Simulation summary

With TM, we obtain for neutral antisite Sc on the Zr sublattice (Sc_Zr) in hexagonal ScZrSnC (P-6m2, #187) (32-atom supercell) a DOS within ~0.4 eV of EF of 0.367 states/eV per atom.
Calculations on monoclinic Tl2HfBr2I4 (C2/m, #12) with SCAN yield a directionally averaged hole effective mass (harmonic mean) of 1.276 m0.
With PBEsol, we obtain for cubic Nb12BiSb3 (Fm-3, #202) a formation energy per atom of -0.27 eV per atom.
With r²SCAN, we obtain for rhombohedral Sb4Te3 (R-3m, #166) a calculated HOMO-LUMO gap of 0.000 eV.
With HSE06, we obtain for the neutral S vacancy (V_S) (site 5 of 5) in monoclinic Cd5Zn3S7Te (Cm, #8) (supercell size: 32 atoms, reference: pure elements) (remark: doubtful: it includes the strain energy of another functional's geometry) a formation energy of 2.69 eV.
With PBEsol+DMFT, we obtain for Ga replacing Zn (Ga_Zn) (3-fold site) in triclinic Ca3RhZn3 (P-1, #2) (on 1 of 12 sublattice sites) a largest long-lived d-shell local moment in the paramagnetic state of 0.034 μ_B and a maximum equal-time d-shell moment of 0.962 μ_B.
With r2SCAN+rVV10, we obtain for the (110) surface of CoPt2Ni (Pmm2) (8.6 Å film) a total magnetic moment per atom of 0.96 Bohr magnetons per atom.
With PBEsol, we obtain for a thin (11-20)-oriented layer of In4P3As (slab thickness ca. 10 Å, Miller indices {110} referred to the underlying cubic lattice) an electron affinity of 4.16 eV.
Calculations on a (010) slab of orthorhombic PtGeTe (Pca2_1, #29) (12.6 Å slab) with LDA (remark: doubtful: it includes the strain energy of another functional's geometry) yield a surface formation energy of 0.83 J/m^2.
Calculations on the (10-10) surface of Mg5Cu (P-62m) (18.4 Å film) with PBEsol yield a DOS within ~0.2 eV of EF of 0.399 states/eV per atom.
Calculations on the (110) surface of GdCu (Pm-3m) (9.7 Å film) with PBEsol yield an average nearest-neighbor distance of 2.810 Å, a film thickness measured between the outermost atomic centers of 7.506 Å and a shortest interatomic distance d_min of 2.791 Å.
With HSE06, we obtain for the (001) surface of GaAl4N5 (Immm) (14.4 Å film) an average nearest-neighbor distance of 1.974 Å, a film thickness measured between the outermost atomic centers of 12.89 Å and a shortest interatomic distance d_min of 1.891 Å.
Calculations on monoclinic CsAlTe2 (C2/c, #15) with PBEsol yield an atomic volume of 39.5 Å^3/atom.
Calculations on Sr2CaZn9 (C2/m) with PBEsol (remark: doubtful: it relaxed to a cell whose proportions differ from the given one's by over 8%) yield a stiffness matrix element C33 of 107.2 GPa, a stiffness matrix element C44 of 23.41 GPa, a ν_VRH of 0.312, a polycrystalline longitudinal sound velocity of 3.832 km/s, a transverse sound velocity vt of the polycrystalline aggregate of 2.005 km/s and a Debye temperature from elastic wave velocities of 249.6 K.
Calculations on a thin (10-10)-oriented layer of YZn2Ga (slab thickness of about 7 Å, indexed in the ordered cell, Y atoms nearest the surface replaced with La) with SG4 yield a DOS within ~0.2 eV of EF of 0.540 states/eV per atom.
Calculations on tetragonal CaRh2GaSi (I4mm, #107) with SevenNet-l3i5 (machine-learned potential) yield a min. optical phonon freq. at Γ (imag. as negative) of 125.5 1/cm.
With r²SCAN, we obtain for a neutral Ga vacancy (site 3 of 3) in Y2AuZn3Ga4 (P-4m2) (30-atom cell) a DOS within ~0.4 eV of EF of 0.344 states/eV per atom.
With PBEsol, we obtain for monoclinic HfNiSi2 (P2_1/m, #11) a DOS within ~0.4 eV of EF of 0.241 states/eV per atom.
Calculations on Fe replacing Co (Fe_Co) in hexagonal Sc3CoIn (P6_3/mmc, #194) (on 1 of 6 sublattice sites) with LDA (remark: doubtful: it includes the strain energy of another functional's geometry) yield a substitutional energy of 0.54 eV.
Calculations on Sn replacing Ti (Sn_Ti) (site 1 of 2) in rhombohedral HfTi2Cr2N5 (R3m, #160) (on 1 of 8 sublattice sites) with PBEsol yield a substitutional energy of 6.99 eV.
Calculations on neutral interstitial Li (Li_i) in trigonal CaInGaF6 (P312, #149) (27-atom supercell) with r2SCAN+rVV10 yield a cell spin magnetic moment of 1 μ_B and a maximum local spin moment of 0.126 μ_B.
Calculations on the neutral Zn vacancy (V_Zn) in cubic TaFe4Zn (F-43m, #216) (supercell size: 24 atoms, reference: pure elements) with PBEsol yield a formation energy of 2.70 eV.
With HSE06, we obtain for the neutral Te vacancy (Vac_Te) (4-fold site) in tetragonal V4AgTe8 (I-4m2, #119) (26-atom supercell) a DOS within ~0.4 eV of EF of 0.230 states/eV per atom, a spin polarization ratio near the Fermi energy of -1.08 %, a cell spin magnetic moment of 13.99 μ_B and a maximum local spin moment of 2.113 μ_B.
With PBEsol, we obtain for rhombohedral Pt2Sn5 (R-3m, #166) a formation energy per atom of -0.37 eV per atom.
With HISS, we obtain for hexagonal Ca3PdGa3Ge2 (P-62m, #189) a DOS within ~0.2 eV of EF of 0.250 states/eV per atom.
Calculations on Na replacing Pd (Na_Pd) in L12 FePd3 (Pm-3m, #221) (on 1 of 24 sublattice sites) with PBEsol yield a cell length a of 3.834 Å, an average nearest-neighbor distance at the 12-coordinate dopant site of 2.742 Å and a change in average atomic volume of 0.641 %.
With PBEsol, we obtain for tetragonal Pb4MgSe5 (I4, #79) a directionally averaged hole effective mass (harmonic mean) of 0.201 m0.
With r2SCAN+rVV10, we obtain for a (10-10) slab of rhombohedral Sc4Rh2CuZn (R-3m, #166) (6.6 Å slab) a calculated energy band gap of 0.00 eV.
Calculations on Sb replacing Si (Sb_Si) (site 3 of 5) in monoclinic Ge3Si5 (P2/m, #10) (on 1 of 20 sublattice sites) with r²SCAN yield a cell length a of 6.812 Å, a unit-cell parameter b of 3.922 Å, a lattice constant c of 13.00 Å, an average nearest-neighbor distance at the 4-coordinate dopant site of 2.595 Å and a change in average atomic volume of 1.691 %.
With r²SCAN, we obtain for a (10-10) slab of hexagonal LaIrSb (P-62m, #189) (19.4 Å slab) a calculated energy band gap of 0.00 eV.
Calculations on monoclinic Zr4Ni8AlGaSb2 (C2/m, #12) with r2SCAN+rVV10 yield an atomic volume of 15.0 Å^3/atom.
With HSE06, we obtain for a thin (100)-oriented layer of ScIn4N5 (approx. thickness: 7 Å, orientation: {310} (parent cubic basis), substitution: Y for outermost In) an E_vac − E_VBM of 3.76 eV.